Simulation summary

According to PBEsol on HSE06 geometries, a Cd substitutional in diamond-cubic Ge (Fd-3m) (at the measured lattice, charge -1, spin 1/2, about Cs symmetry, nucleus: Ge with 3 Ge at 2.41 to 2.45 Å and 1 Cd at 2.52 Å, 4.12 Å from the atom with the most spin, mean of 2 alike) (remark: probably depends on the cell's size; sensitive to the k-mesh; the isotropic part lacks core polarization) has a ⁷³Ge Fermi contact hyperfine interaction of -4.01 MHz and a uniaxial part (A∥ − A_iso)/2 of the Ge-73 hyperfine tensor of -1.74 MHz.
According to PBEsol on HSE06 geometries, a substitutional Mn impurity at the Si site in zincblende SiGe (an ordered alloy, charge -2, spin 5/2, about Td symmetry, nucleus: Ge with 4 Si at 2.39 to 2.41 Å, 6.06 Å from the atom with the most spin, mean of 12 alike) (remark: the isotropic part lacks core polarization) has a ⁷³Ge Fermi contact hyperfine interaction of -2.31 MHz and a uniaxial part (A∥ − A_iso)/2 of the Ge-73 hyperfine tensor of -0.12 MHz.
According to r2SCAN on HSE06 geometries, Os on Ge's site in rutile GeO2 (P42/mnm) (charge +1, spin 3/2, about D2h symmetry, nucleus: Ge with 6 O at 1.85 to 1.90 Å, 3.47 Å from the atom with the most spin, mean of 4 alike) (remark: the ground state is unsure; the isotropic part lacks core polarization) has a ⁷³Ge Fermi contact hyperfine interaction of -1.06 MHz and a uniaxial part (A∥ − A_iso)/2 of the Ge-73 hyperfine tensor of -0.13 MHz.